## GdCuO2 in P63/mmc, -3% biaxial strain in the (0001) plane, other dimensions held
DFT (r2SCAN) results
lowest zone-centre optic mode frequency (negative when imaginary): 17.65 cm⁻¹

## Y2NiAg in Amm2
DFT (r2SCAN) results
lowest zone-centre optic mode frequency (negative when imaginary): 97.04 cm⁻¹